DFT results

crystal; space group; functional; remark; calculated band gap [eV]; observed
KNdGeS4; P2_1; HSEsol; 4f levels left out; 3.30; -
Ba3Fe2O7; Cmce; r2SCAN+U; -; 0.44; -
lead(II) iodide (PbI2); P-3m1; PBE; -; 2.43; band gap = 2.3 eV
LuCuBeS3; Cmc21; HSE06; -; 2.53; -
FeNb2O6; P42/mnm; PBE; -; 0.21; FeNb2O6 (columbite, Pbcn): band gap = 2.08 eV (Fe2+ to Nb5+ charge transfer)
LuNi3Ge2; P6/mmm; PBE; -; 0.00; -
K2NiF6; Fm-3m; HSE06; -; 4.74; -
MgBeF4; I-4; HSE06; -; 9.26; -
Li2EuPb; Fm-3m; r2SCAN+rVV10; -; 0.00; -
Cs2AgBiF6; Fm-3m; HSE06; -; 4.27; -
Ba3Cu2S2F4; I4/mmm; DD-r2SCANH with spin-orbit coupling; -; 3.65; -
cupric fluoride (CuF2); Pna2_1; HSE06; -; 4.48; -
calcium oxalate (CaC2O4); P4_2/mnm; r2SCAN+rVV10; -; 4.01; -
Na2BaSnS4; I-42m; r2SCAN+rVV10; -; 3.02; Na2BaSnS4 (tetragonal, I-42d): band gap = 3.27 eV (single crystal)
Ca3GaAs3; Pnma; HSE06; -; 1.01; -
K2Mg2BiSb; P4mm; HSE06; -; 1.48; -
Mg6Zr4As3Se7; P-3m1; r2SCAN+rVV10; -; 0.00; -
LiAlRe2O8; Cmmm; r²SCAN; -; 1.17; -
RbFeTe2; Cccm; r2SCAN+rVV10; -; 0.64; -
TlAgS; P21/m; HSE06; -; 1.03; -
La2CrTcO8; P-1; r²SCAN; -; 0.31; -
Hg3AsTe4I; P6_3mc; HSE06+D3; -; 1.67; -
Pa2Mo2O11; Cmm2; HSE06; -; 4.43; -
IrTe6Br3; R-3c; HSE06; -; 1.87; -
Cs2NaAlBi2; Ibam; HSE06; -; 1.19; -
HfZrBe2B2; Pmmm; r²SCAN; -; 0.00; -
Co2SbAs3; P-1; PBE; -; 0.00; -
Cs3KO; P6_3/mmc; r²SCAN; -; 0.00; -
Fe9N8; R3m; r²SCAN; -; 0.08; -
KPdRuF7; C2/c; r²SCAN; -; 0.73; -
HoAu4Zn2; I4/mmm; vdW-DF3-opt2; 4f levels left out; 0.00; -
Li2BrCl3; R-3m; HSE06; -; 2.96; -